{"compound": "a free-standing (110) film of 3 cation layers cut from α-PbO2-type (Pbcn) SnO2", "system": "indexed on a 4.7 × 5.7 × 5.2 Å cell, bare", "method": "one-shot HSE06 on r2SCAN+rVV10 orbitals and geometries", "remark": "not checked against measurements; the k-mesh can miss a band edge", "ionisation energy (mean of both faces) [eV]": 8.34}